Simulation summary

Ag1 La3 Ru2 [#123] was studied in r²SCAN (remark: metallic, and in good metals electrons carry most of the heat), where its ratio of bulk modulus to shear modulus equals 4.20, its longitudinal sound velocity equals 3.38 km/s, its transverse elastic wave velocity vt equals 1.44 km/s, its average sound velocity equals 1.62 km/s, its characteristic Debye temperature Θ equals 167 K and its amorphous limit of the lattice thermal conductivity equals 0.42 W/(m·K).
Within r²SCAN, La2 O5 Zr1 [#62] is found to have a ratio of bulk modulus to shear modulus of 2.32, a longitudinal sound velocity of 6.17 km/s, a transverse elastic wave velocity vt of 3.23 km/s, an average sound velocity of 3.61 km/s, a characteristic Debye temperature Θ of 430 K and an amorphous limit of the lattice thermal conductivity of 1.1 W/(m·K).